Calculated properties

r²SCAN predicts that Hf6Mg3N8 [No. 164] has a mean atomic volume of 12.0 A^3/atom.
r²SCAN predicts that In3Cu2Co [No. 65] has a mean atomic volume of 17.9 A^3/atom.